Nb5Ge4 in Pnma | r2SCAN | shear modulus μ: 73 GPa | E: 192 GPa
In$_{2}$IrLi in #225 | r2SCAN | shear modulus μ: 44 GPa | E: 116 GPa
Ir$_{5}$Mn in #10 | r2SCAN | shear modulus μ: 194 GPa | E: 483 GPa
SrMgCu10 in Pmmm | r2SCAN | shear modulus μ: 43 GPa | E: 114 GPa
Th$_{2}$C$_{2}$Se in #15 | r2SCAN | shear modulus μ: 55 GPa | E: 140 GPa
CaCo2Si3 in I4/mmm | r²SCAN+rVV10 | shear modulus μ: 70 GPa | E: 178 GPa
PdMgLa in #189 | r2SCAN | shear modulus μ: 22 GPa | E: 58 GPa
V$_{3}$Ta$_{2}$Si$_{3}$ in #108 | r2SCAN | shear modulus μ: 140 GPa | E: 344 GPa
inverse perovskite Ba3PbO in Pm-3m | r²SCAN+rVV10 | shear modulus μ: 29 GPa | E: 69 GPa
SnScO in #129 | r2SCAN | shear modulus μ: 34 GPa | E: 91 GPa
Sc4SiS3 in I4/mmm | r2SCAN | shear modulus μ: 67 GPa | E: 163 GPa
tetragonal IrTi | r2SCAN | shear modulus μ: 90 GPa | E: 241 GPa
Ca4NiGa3 in Pmm2 | r²SCAN+rVV10 | shear modulus μ: 23 GPa | E: 57 GPa
Al$_{4}$ZnBa$_{3}$ in #186 | r2SCAN | shear modulus μ: 17 GPa | E: 44 GPa
PtMg$_{2}$ in #140 | r2SCAN | shear modulus μ: 39 GPa | E: 100 GPa
Au$_{5}$Pd$_{6}$As in #99 | r2SCAN | shear modulus μ: 23 GPa | E: 67 GPa
Y6Ir2O in C2/m | r2SCAN | shear modulus μ: 29 GPa | E: 75 GPa
Fe3B7O13I in R3c | r2SCAN | shear modulus μ: 88 GPa | E: 220 GPa
SnZnCu$_{2}$Te$_{2}$Se$_{2}$ in #5 | r²SCAN+rVV10 | shear modulus μ: 25 GPa | E: 66 GPa
Nd$_{3}$FeO$_{6}$ in Cmc2$_{1}$, orthorhombic | r²SCAN+U | shear modulus μ: 55 GPa | E: 146 GPa
Pt6CuGa in Fm-3m | r2SCAN | shear modulus μ: 69 GPa | E: 189 GPa
Fe$_{3}$Sr$_{8}$N$_{8}$ in #12 | r2SCAN | shear modulus μ: 36 GPa | E: 92 GPa
Au$_{3}$Te$_{6}$Se$_{4}$ in #2 | r²SCAN+rVV10 | shear modulus μ: 9 GPa | E: 24 GPa
PtCu5Al2 in Pbam | r2SCAN | shear modulus μ: 53 GPa | E: 144 GPa
Zr$_{6}$ON$_{5}$ in #12 | r2SCAN | shear modulus μ: 137 GPa | E: 347 GPa
potassium orthotungstate in #12 | r2SCAN | shear modulus μ: 10 GPa | E: 27 GPa
Ni$_{5}$LaGe$_{3}$ in #63 | r2SCAN | shear modulus μ: 53 GPa | E: 142 GPa
Th$_{2}$CN$_{4}$ in #164 | r2SCAN | shear modulus μ: 25 GPa | E: 71 GPa
AlY$_{3}$N$_{2}$ in #194 | r²SCAN+rVV10 | shear modulus μ: 75 GPa | E: 183 GPa
TiCa$_{2}$O$_{4}$ in #139 | r²SCAN+rVV10 | shear modulus μ: 93 GPa | E: 234 GPa
NiVGe in #62 | r2SCAN | shear modulus μ: 86 GPa | E: 218 GPa
CuPt$_{2}$Sr$_{2}$ in #71 | r2SCAN | shear modulus μ: 33 GPa | E: 87 GPa